Computed values

We ran r2SCAN+D3(BJ)-ATM on Na2La2Se3S [Cm] (remark: doubtful) and found that its electron band mass is 0.63 m_0.
We ran DFT-PBEsol on Zn5Cd2STe6 [R3m] (remark: doubtful: the gap is so narrow that the bands may be inverted) and found that its electron band mass is 0.08 m_0.
We ran PET-OMat-S (machine-learned potential) on MoCaAsO6 [P312] and found that its isotropic shear modulus μ (Hill approximation) is 32.73 GPa, its E_VRH is 88.78 GPa, its C11 is 213.8 GPa, its C12 is 155.7 GPa, its C13 is 49.07 GPa and its C33 is 107.5 GPa.
When Co2CdGe2 [C2/m] is calculated with DFT-HSE06, the calculated band gap is 0.00 eV.